{"compound": "gaseous InMe(OH)", "system": "name: hydroxo(methyl)indium", "method": "ωB97X-D3(BJ)", "In–C interatomic distance [Å]": 2.185, "In–O interatomic distance [Å]": 2.010, "angle C-In-O [deg]": 111}
{"compound": "α-Al2O3", "space_group": "R-3c", "system": "C on O's site next to Si on Al's site, charge -3, C1 symmetry, atom: the defect's Si, with 1 C and 2 O as neighbours", "method": "r²SCAN", "on-site force constant along the stiffest axis (all other atoms fixed) [eV/Å²]": 44.5, "intermediate principal value of the onsite force-constant tensor Φ_ii (all other atoms clamped) [eV/Å²]": 23.3, "self-force constant along the softest principal axis with the rest of the lattice frozen [eV/Å²]": 22.7}
{"compound": "reaction MoHCp(CO)3(g) + 5 NH3(g) → Mo(s) + 5 HCN(g) + 3 CO(g) + 8 H2(g)", "method": "rev-vdW-DF2", "remark": "this method missed its lab check, putting depositions too far uphill", "reaction energy (electronic) [eV]": 12.93, "reaction free energy at 200 °C with each gas at 1 bar [eV]": 4.49, "reaction free energy at 300 °C with each gas at 1 bar [eV]": 3.13, "reaction free energy at 400 °C with each gas at 1 bar [eV]": 1.76}
{"compound": "AlN(10-10), with one NH2 on each top Al and one H on each top N", "system": "reaction N-H* + SiMe3(NMe2) → N-SiMe3* + HNMe2 (first ligand exchange), 0.93 nm² cell", "method": "transition-state theory on HSE06-D3(BJ)//r2SCAN+rVV10", "remark": "r2SCAN+rVV10 missed its lab check on barriers", "lg(k/s⁻¹), adsorbed state → TS, at 100 °C": -11.4, "lg(k/s⁻¹), adsorbed state → TS, at 200 °C": -6.3, "lg(k/s⁻¹), adsorbed state → TS, at 300 °C": -3.0, "lg(k/s⁻¹), adsorbed state → TS, at 400 °C": -0.6}
{"compound": "α-cristobalite SiO2(101) with 4.9 single silanols per nm²", "system": "N atom (in C4H13N2Si; bonded to 2 C and Si) of the adsorbed product of the step O-H* + SiH(NMe2)3 → O-SiH(NMe2)2* + HNMe2, coverage 0.61 per nm²", "method": "PBEsol ΔSCF on r2SCAN+rVV10 geometries", "remark": "its lab check passed, but had no case like this; the product may have lower forms", "N 1s core ionization energy (relative to the vacuum level of the surface with no adsorbate, calibrated using one experimental peak) [eV]": 404.38}
{"compound": "wurtzite zinc(II) oxide", "space_group": "P6₃mc, no. 186", "system": "Ta atom occupying a Zn lattice site (TaZn), net charge +3 e", "method": "r²SCAN", "radial distance R of the 4 nearest O atoms from Ta [Å]": 1.87, "longitudinal force constant Φ_L(Ta–O) for the 4 O atoms nearest to Ta [eV/Å²]": 24.9}
{"compound": "diamond cubic silicon", "space_group": "Fd-3m, no. 227", "system": "interstitial Fe next to interstitial H (Feᵢ–Hᵢ), spin state with total moment 2 μB for defect charge +1 and 3 μB for defect charge 0, metastable form of the defect at charge +1", "method": "DD-r2SCAN", "remark": "such values missed their lab check", "emission FWHM at 0 K for electron capture in charge state +1 [eV]": 0.10}
{"compound": "amorphous InGaZnO4 (cooled at 270 K/ps)", "system": "Zn atom (bonded to 4 O; 3.79 Å from the defect) at an O vacancy holding two H (charge +2; as one H on metal and a hydroxyl; the missing O was bonded to 2 In and 2 Ga; nearest metals Ga at 1.8 Å, In at 2.0 Å, Ga at 2.4 Å, In at 2.6 Å and In at 3.7 Å)", "method": "HSE06 on r2SCAN geometries", "remark": "such values missed their lab check; a learned potential made the glass", "⁶⁷Zn NQCC (C_Q) [MHz]": 18.0}
{"compound": "Ru(PF₃)₄ adsorbed on Ru(0001) already carrying 7.5 O adatoms per square nanometre", "system": "cell cross-section 1.59 nm^2", "method": "rev-vdW-DF2", "remark": "this method missed its lab check on clean surfaces; an adsorbed state may be short-lived", "formation energy referenced to solid Ru and gas-phase HF, PH₃ and H₂ [eV]": -8.24, "E_ads − E_ads(clean surface), positive if weaker [eV]": 1.21}
{"compound": "amorphous 3:1:1 indium-gallium-zinc oxide", "system": "non-defective", "method": "LAK ΔSCF on r2SCAN geometries", "remark": "such values missed their lab check; a learned potential made the glass", "change in the mean binding-energy difference O 1s less Ga 2p (relative to crystalline β-Ga2O3, mean over 4 quenched samples) [eV]": -0.41, "change in the mean binding-energy difference O 1s less Ga 2p (relative to crystalline β-Ga2O3, lowest of 4 quenched samples) [eV]": -0.43, "change in the mean binding-energy difference O 1s less Ga 2p (relative to crystalline β-Ga2O3, highest of 4 quenched samples) [eV]": -0.36, "1σ spread of the change in the mean binding energy difference (O 1s − Ga 2p) across 4 quenched samples [eV]": 0.03, "change in the mean binding-energy difference O 1s less In 3d (relative to crystalline In2O3, mean over 4 quenched samples) [eV]": -0.01, "change in the mean binding-energy difference O 1s less In 3d (relative to crystalline In2O3, lowest of 4 quenched samples) [eV]": -0.07}
{"compound": "elementary step Ir(CH₂CHCH₂)* + * → Ir* + CH₂CHCH₂* on Ir(211)", "method": "harmonic transition-state theory on r2SCAN+rVV10//rev-vdW-DF2", "remark": "the same calculation in rev-vdW-DF2 missed its lab check on barriers", "log10(k_f/s⁻¹) at 200 °C": 1.0, "log10(k_f/s⁻¹) at 300 °C": 3.1, "log10(k_f/s⁻¹) at 400 °C": 4.5, "base-10 logarithm of the per-site reverse rate constant in s⁻¹ at 300 °C and unit coverages": 0.8}
{"compound": "gaseous MoF2Cl2", "system": "name: dichlorodifluoromolybdenum", "method": "ωB97M-V//ωB97X-D3(BJ)", "E(cation, optimized) − E(cation, neutral geometry) [eV]": -0.38, "ΔE_relax (anion, neutral geometry → anion geometry) [eV]": -1.09}
{"compound": "gas-phase ion-pair process e⁻ + HfF₂(NH₂) → HfF₂⁺ + NH₂⁻ + e⁻", "method": "PBE0-D3(BJ)//ωB97X-D3(BJ)", "remark": "not checked against measurements", "thermochemical threshold E_th(0 K) [eV]": 11.51}
{"compound": "gas-phase dissociative attachment (e + As(CF₃)₂ → CF₃⁻ + As(CF₃))", "method": "ωB97M-V//ωB97X-D3(BJ)", "remark": "not checked against measurements", "thermochemical threshold E_th(0 K) [eV]": 0.70}
{"compound": "(001)Si/Si₄O₅N₂ structure", "system": "O atom (bonded to 2 Si at 1.62 to 1.65 Å with an angle of 166°; 3.3 Å from the defect's centre; 0.6 Å into the amorphous Si4O5N2 from the interface) at a Si dangling bond (backed by three Si, a centre of the Pb family) with added F (charge 0; 0.9 Å into the Si from the interface) in a stack", "method": "HSE06 ΔSCF", "remark": "atoms' shifts narrowly missed their lab check; one small model of the interface", "O 1s chemical shift from the average binding energy in the bulk-like region of the amorphous Si₄O₅N₂ in the absence of the defect [eV]": -0.84}
{"compound": "β-Si₃N₄ (0001) with surface densities of 6.0 nm⁻² for NH₂ and 6.0 nm⁻² for NH", "system": "Hf atom (bonded to 4 Cl, and to N of the surface) of intact adsorbed HfCl4, areal coverage of 0.67 per square nanometer", "method": "r2SCAN on r2SCAN+rVV10 geometries", "remark": "less sure, as electrons probably drifted into a level that the hole pulls down", "net Bader charge of the core-ionized hafnium atom, core-hole charge included [e]": 2.36, "core-hole-induced increase in the adsorbate's Bader electron count (overestimates CT)": 0.27}